Within DFT-HSE06, IrSbP in Pbca is found to have a calculated direct band gap of 1.34 eV and a calculated electronic band gap Eg with SOC included of 1.29 eV.